Calculated properties

gaseous HfCl4(NH3)
functional: PBE0-D3(BJ)
dipole moment: 5.49 D
HOMO energy, E_HOMO: -8.86 eV
calculated HOMO–LUMO gap: 7.17 eV
ZPE: 114.8 kJ/mol
standard molar entropy at 298 K: 427 J/(mol K)
harmonic wavenumber of the most intense infrared absorption: 369 cm^-1

gaseous Ti(C12H20N)(C7H7) (C12H20N has SMILES CC(C)(C)c1ccc(C(C)(C)C)[n-]1, C7H7 has SMILES C1=CC=C[CH-]C=C1), from the crystal with space group P21/c, 4 formula units per primitive cell, hypothetical packing copied from the Zr analogue
functional: rev-vdW-DF2
dipole moment: 2.05 D
average Ti–N bond length: 2.226 angstrom
average Ti–C bond length: 2.259 angstrom

two-atom system of uncharged Ni and Ag in free space, lowest state found, positive when the dipole vector (− to +) points toward Ag
functional: scalar-relativistic r2SCAN
dipole moment at R = 1.3 Å: 0.09 D
dipole moment at R = 1.4 Å: -0.11 D
dipole moment at R = 1.5 Å: -0.13 D
dipole moment at R = 1.6 Å: -0.12 D
dipole moment at R = 1.8 Å: -0.14 D
dipole moment at R = 2 Å: 0.08 D

gaseous AlMe3(NMe3), name: trimethyl(trimethylamine)aluminium
functional: ωB97M-V without VV10//ωB97X-D3(BJ)
dipole moment: 4.84 D

two-atom system of uncharged Ni and As in free space, lowest state found, positive when the dipole vector (− to +) points toward As
functional: scalar-relativistic r2SCAN
dipole moment at R = 1.2 Å: -0.02 D
dipole moment at R = 1.3 Å: -0.51 D
dipole moment at R = 1.4 Å: -0.63 D
dipole moment at R = 1.5 Å: -0.96 D
dipole moment at R = 1.6 Å: -1.23 D
dipole moment at R = 1.8 Å: -1.64 D

gaseous Mo(C11H19N2)O2Cl (C11H19N2 has SMILES CC(C)(C)c1cc(C(C)(C)C)[n-]n1), from the crystal with space group Cc, 4 formula units per primitive cell
functional: rev-vdW-DF2
dipole moment: 5.86 D
average Mo–O bond length: 1.702 angstrom
average Mo–Cl bond length: 2.292 angstrom
average Mo–N bond length: 2.086 angstrom

an isolated pair of neutral Ru and Cd atoms, lowest electronic state found, positive if the Cd end is positive
functional: scalar-relativistic r2SCAN
dipole moment at R = 1.4 Å: -3.00 D
dipole moment at R = 1.5 Å: -2.34 D
dipole moment at R = 1.6 Å: -1.51 D
dipole moment at R = 1.8 Å: -1.03 D
dipole moment at R = 2 Å: -0.63 D
dipole moment at R = 2.2 Å: -0.15 D

gaseous Sb(OtBu)3
functional: PBE0-D3(BJ)
dipole moment: 1.82 D
HOMO energy, E_HOMO: -6.97 eV
calculated HOMO–LUMO gap: 6.57 eV
ZPE: 989.0 kJ/mol
standard molar entropy at 298 K: 638 J/(mol K)
harmonic wavenumber of the most intense infrared absorption: 973 cm^-1